DFT results

When interstitial O in amorphous InGaZnO4 (at a site where it rests at charge 0 as a peroxide ion, with O bonded to Ga at 2.00 Å, Zn at 2.28 Å, and O bonded to Ga at 1.93 Å, Zn at 2.14 Å, In at 2.43 Å, Fermi level at the conduction band minimum, against ½O2) is calculated with HSE06 (remark: a learned potential made the glass; not checked against measurements, and a related check on crystals missed; a single hole may be bound too weakly; one site in one model; a lower form of another sort isn't counted), the formation energy (charge -1) is 0.64 eV.
We ran r2SCAN+rVV10 on the etch step (*O)2TiF2 + H2O(g) → (*O)TiF2(OH) + *OH (H2O breaking the Ti-O back bond; once the site has reacted with 1 HF; Ti in place of the reacting Si atom; the site also has a dative bond to *OH) on (101)-oriented α-cristobalite SiO2 with 4.9 single surface silanol groups per square nanometer (1.63 nm² surface cell) and found that its length of the new Ti-O bond in the product is 1.83 Å and its length of the new O-H bond in the product is 0.97 Å.